DFT results

At the r2SCAN level, Nb8Os (I4/mmm) shows an energy of formation of -0.14 eV/atom.

According to r2SCAN+rVV10, CoK5O2Se (P4/mmm) has an energy of formation of -1.27 eV/atom.

According to r2SCAN, Cu2ZnSiTeS3 (Pmn21) has an energy of formation of -0.51 eV/atom.

According to r2SCAN, PdAl (P213) has an energy of formation of -0.93 eV/atom. When PdAl (phase not stated) is measured, the formation enthalpy is -180 kJ/mol.